DFT results

Q: What does DFT-PBEsol give for Hg4ZnS5 (I-4m2)?
A: The lattice constant a is 4.063 Å, the length of lattice vector c is 29.16 Å, the volumetric mass density is 7.092 g/cm3, the mean NN distance is 2.484 Å and the shortest interatomic distance is 2.359 Å.

Task: estimate the DFT-r2SCAN result for IrCo4Ag3(11-20) surface (P3m1) (5.3 Å film).
Answer: total magnetic moment per atom 1.06 μB per atom

Task: estimate the DFT-PBEsol result for a neutral Al-on-Mg antisite in MgRh2Al (P4/mmm) (32-atom cell).
Answer: near-Fermi-level density of states (DOS, window half-width ≈ 0.4 eV) 0.289 states/eV per atom

Task: estimate the WC result for I substituting for Br in a sheet of NbS2Br2 (1 in 12) (remark: doubtful: it includes the strain energy of another functional's geometry).
Answer: substitutional energy 0.46 eV

Task: estimate the mBJ result for a neutral Ge vacancy in Mg8SiGe3 (Pm-3m) (24-atom cell) (remark: doubtful: the moment doesn't fit the electron count, so bands are partly filled on this k-mesh).
Answer: theoretical HOMO-LUMO energy gap ΔEHL 0.000 eV

Task: estimate the HSE06+D3(BJ) result for Sn substituting for Sb in PoSbI (C2/m) (1 in 12).
Answer: substitutional energy 0.11 eV

Task: estimate the SOGGA result for the (100) surface of CaIrFeGe2 (I-4m2) (6.1 Å film).
Answer: total magnetic moment per atom 0.44 μB per atom

Q: What does DFT-HSE06 give for Mg substituting for Zn in Ca2Zn3Al (P63/mmc) (1 in 18)?
A: The near-Fermi-level density of states (DOS, window half-width ≈ 0.4 eV) is 0.335 states/eV per atom.